Task: estimate the DFT (r2SCAN) result for TlHfTaO6 (P4_2nm).
Answer: number of electrons in occupied 6s states per Tl atom 0.7, VBM-referenced center of mass of the occupied Tl 6s partial DOS -5.76 eV, number of electrons in occupied 6p states per Tl atom 0.7, VBM-referenced center of mass of the occupied Tl 6p partial DOS -3.50 eV, number of electrons in occupied 5d states per Hf atom 1.6 and VBM-referenced center of mass of the occupied Hf 5d partial DOS -3.36 eV

Task: estimate the r2SCAN+rVV10 result for Fr3SiSe3 (C2/m).
Answer: number of electrons in occupied 3p states per Si atom 2.4, number of electrons in occupied 4p states per Se atom 5.0 and VBM-referenced center of mass of the occupied Se 4p partial DOS -1.39 eV

Task: estimate the DFT (r2SCAN) result for Nb2V3Mo (R-3m).
Answer: number of electrons in occupied 4d states per Nb atom 4.2, centroid of the occupied Nb 4d PDOS (E_F = 0) -1.61 eV, number of electrons in occupied 3d states per V atom 3.9, centroid of the occupied V 3d PDOS (E_F = 0) -1.39 eV, number of electrons in occupied 4d states per Mo atom 5.4 and centroid of the occupied Mo 4d PDOS (E_F = 0) -2.18 eV

Q: What does DFT (r2SCAN) give for Ba2Pt6SiAs (R-3m)?
A: The number of electrons in occupied 5p states per Ba atom is 6.0, the centroid of the occupied Ba 5p PDOS (E_F = 0) is -13.48 eV, the number of electrons in occupied 5d states per Pt atom is 9.1, the centroid of the occupied Pt 5d PDOS (E_F = 0) is -3.28 eV, the number of electrons in occupied 3p states per Si atom is 2.9 and the centroid of the occupied Si 3p PDOS (E_F = 0) is -4.47 eV.

Task: estimate the DFT (r2SCAN) result for CaSnB (P-6m2).
Answer: number of electrons in occupied 2p states per B atom 3.0, centroid of the occupied B 2p PDOS (E_F = 0) -3.42 eV, number of electrons in occupied 5s states per Sn atom 1.2, centroid of the occupied Sn 5s PDOS (E_F = 0) -9.08 eV, number of electrons in occupied 5p states per Sn atom 3.0 and centroid of the occupied Sn 5p PDOS (E_F = 0) -3.83 eV

Q: What does DFT (r2SCAN) give for Ca3Ni8Pd (R-3m)?
A: The number of electrons in occupied 3d states per Ni atom is 8.9, the centroid of the occupied Ni 3d PDOS (E_F = 0) is -1.80 eV, the number of electrons in occupied 4d states per Pd atom is 9.5 and the centroid of the occupied Pd 4d PDOS (E_F = 0) is -3.37 eV.

Task: estimate the DFT (r2SCAN) result for SrMn3P2 (C2/m).
Answer: number of electrons in occupied 3d states per Mn atom 5.7, centroid of the occupied Mn 3d PDOS (E_F = 0) -3.08 eV, number of electrons in occupied 3p states per P atom 4.4 and centroid of the occupied P 3p PDOS (E_F = 0) -4.03 eV

Task: estimate the DFT (r2SCAN) result for Y2Ni3RuAs4 (P-4m2).
Answer: number of electrons in occupied 4s states per As atom 1.6, centroid of the occupied As 4s PDOS (E_F = 0) -12.24 eV, number of electrons in occupied 4p states per As atom 3.7 and centroid of the occupied As 4p PDOS (E_F = 0) -4.76 eV

Task: estimate the r2SCAN+U result for Tl2FeCrF6 (I4/mmm).
Answer: number of electrons in occupied 3d states per Cr atom 4.3, VBM-referenced center of mass of the occupied Cr 3d partial DOS -1.55 eV, number of electrons in occupied 2p states per F atom 5.7 and VBM-referenced center of mass of the occupied F 2p partial DOS -5.69 eV

Q: What does r2SCAN+rVV10 give for TiHSeCl (R3m)?
A: The number of electrons in occupied 3d states per Ti atom is 2.8, the VBM-referenced center of mass of the occupied Ti 3d partial DOS is -2.93 eV, the number of electrons in occupied 1s states per H atom is 1.1, the VBM-referenced center of mass of the occupied H 1s partial DOS is -5.28 eV, the number of electrons in occupied 4p states per Se atom is 4.3 and the VBM-referenced center of mass of the occupied Se 4p partial DOS is -2.32 eV.

Task: estimate the DFT (r2SCAN) result for MgFeGe (Pnma).
Answer: number of electrons in occupied 3d states per Fe atom 6.8, centroid of the occupied Fe 3d PDOS (E_F = 0) -2.85 eV, number of electrons in occupied 4s states per Ge atom 1.6, centroid of the occupied Ge 4s PDOS (E_F = 0) -9.16 eV, number of electrons in occupied 4p states per Ge atom 3.9 and centroid of the occupied Ge 4p PDOS (E_F = 0) -3.24 eV

Task: estimate the DFT (r2SCAN) result for LaAg2O4 (I4_1/a).
Answer: number of electrons in occupied 2p states per O atom 4.9 and VBM-referenced center of mass of the occupied O 2p partial DOS -3.03 eV